Calculated properties

tetragonal TiNbCu8 in P4/m | MACE-MPA-0 (machine-learned potential) | frequency of the lowest Γ-point optical mode (negative values denote imaginary frequencies): 116.0 cm⁻¹
CuInSTe in R3m | HSE06 | frequency of the lowest Γ-point optical mode (negative values denote imaginary frequencies): 36.91 cm⁻¹
cubic Nb2MoAl in Fm-3m | PBEsol | frequency of the lowest Γ-point optical mode (negative values denote imaginary frequencies): 123.9 cm⁻¹
orthorhombic C3H5As3O8 in Cmc21 | rVV10 | frequency of the lowest Γ-point optical mode (negative values denote imaginary frequencies): 21.85 cm⁻¹
Na2ZnSnCl6 in R3 | PET-OMat-S (machine-learned potential) | frequency of the lowest Γ-point optical mode (negative values denote imaginary frequencies): 40.43 cm⁻¹
tetragonal Pb4HgSe5 in I4/mmm | GFN1-xTB (tight binding) | frequency of the lowest Γ-point optical mode (negative values denote imaginary frequencies): 19.61 cm⁻¹
monoclinic Ba2Si3O8 in P21, (001)-plane biaxial strain: +0.75% | r2SCAN+D3(BJ)-ATM | frequency of the lowest Γ-point optical mode (negative values denote imaginary frequencies): 50.74 cm⁻¹
MgCd3Se3Te in P3m1 | PBEsol | frequency of the lowest Γ-point optical mode (negative values denote imaginary frequencies): 24.30 cm⁻¹
Hf3Au5 in P4/mmm | SevenNet-0 (machine-learned potential) | frequency of the lowest Γ-point optical mode (negative values denote imaginary frequencies): 24.41 cm⁻¹
MnPd2Ni in P4/mmm | PBEsol (remark: not the ground state) | frequency of the lowest Γ-point optical mode (negative values denote imaginary frequencies): 100.8 cm⁻¹
rhombohedral Ca2Au3Ga in R-3m | HSE06 | frequency of the lowest Γ-point optical mode (negative values denote imaginary frequencies): 37.54 cm⁻¹
monoclinic AgC5N6H3 in P21/c, uniaxially strained by -1.2% along [001] | r2SCAN | frequency of the lowest Γ-point optical mode (negative values denote imaginary frequencies): 17.32 cm⁻¹ | average high-frequency dielectric constant: 3.591 | long-wavelength index of refraction (isotropic average): 1.895
CuAlF4 in P-43m | SevenNet-l3i5 (machine-learned potential) | frequency of the lowest Γ-point optical mode (negative values denote imaginary frequencies): 80.79 cm⁻¹
rhombohedral Sc3Zr2N4 in R-3m | PBEsol | frequency of the lowest Γ-point optical mode (negative values denote imaginary frequencies): 84.46 cm⁻¹
tetragonal YRh2B2C in I4/mmm, at p = 10 GPa | HSE06 | frequency of the lowest Γ-point optical mode (negative values denote imaginary frequencies): 118.8 cm⁻¹
tetragonal MgCoSn in P4/nmm | PBEsol | frequency of the lowest Γ-point optical mode (negative values denote imaginary frequencies): 98.87 cm⁻¹
tetragonal ordered Zn0.5Cd0.25Hg0.25Se in I-42m | PBEsol | frequency of the lowest Γ-point optical mode (negative values denote imaginary frequencies): 40.16 cm⁻¹
trigonal ordered Hg0.25Cd0.75S0.875Se0.125 in P3m1 | SevenNet-0 (machine-learned potential) | frequency of the lowest Γ-point optical mode (negative values denote imaginary frequencies): 14.72 cm⁻¹
IrCo2NiAl4 in R-3m | MACE-MPA-0 (machine-learned potential) | frequency of the lowest Γ-point optical mode (negative values denote imaginary frequencies): 111.5 cm⁻¹
tetragonal Sc2Rh4Zn2B in I4/mmm | MACE-MPA-0 (machine-learned potential) | frequency of the lowest Γ-point optical mode (negative values denote imaginary frequencies): 87.37 cm⁻¹
monoclinic UCd2O5 in C2/c | PBEsol | frequency of the lowest Γ-point optical mode (negative values denote imaginary frequencies): 33.91 cm⁻¹ | average high-frequency dielectric constant: 4.990 | long-wavelength index of refraction (isotropic average): 2.234
tetragonal Zr5In2Sn in I4/mmm | SevenNet-l3i5 (machine-learned potential) | frequency of the lowest Γ-point optical mode (negative values denote imaginary frequencies): 79.82 cm⁻¹
monoclinic Co2Nb3Ge4 in C2/m | PET-OMat-S (machine-learned potential) | frequency of the lowest Γ-point optical mode (negative values denote imaginary frequencies): 80.57 cm⁻¹
rhombohedral Ba2TlSbO6 in R-3 | AM05 | frequency of the lowest Γ-point optical mode (negative values denote imaginary frequencies): 36.25 cm⁻¹
cubic ordered Ge0.5Sn2.5N4 in F-43m | PBEsol | frequency of the lowest Γ-point optical mode (negative values denote imaginary frequencies): 93.26 cm⁻¹
Ca6MoW3O18 in R3 | MACE-MPA-0 (machine-learned potential) | frequency of the lowest Γ-point optical mode (negative values denote imaginary frequencies): 58.40 cm⁻¹
tetragonal Sr2CuPd3P4 in P-4m2 | PET-OMat-S (machine-learned potential) | frequency of the lowest Γ-point optical mode (negative values denote imaginary frequencies): 53.77 cm⁻¹
BaLiSi in P63/mmc | MACE-MPA-0 (machine-learned potential) | frequency of the lowest Γ-point optical mode (negative values denote imaginary frequencies): 63.75 cm⁻¹
cubic Mg2Ge, at the lattice parameters of Mg2Si | PBEsol | frequency of the lowest Γ-point optical mode (negative values denote imaginary frequencies): 223.4 cm⁻¹
Ni2AgCu3Al2 in R3m | EAM (force field) | frequency of the lowest Γ-point optical mode (negative values denote imaginary frequencies): 70.14 cm⁻¹
Zr2P2Te in Immm | PET-OMat-S (machine-learned potential) | frequency of the lowest Γ-point optical mode (negative values denote imaginary frequencies): 45.13 cm⁻¹
tetragonal Ba5Mg in P4/mmm | HISS | frequency of the lowest Γ-point optical mode (negative values denote imaginary frequencies): 27.22 cm⁻¹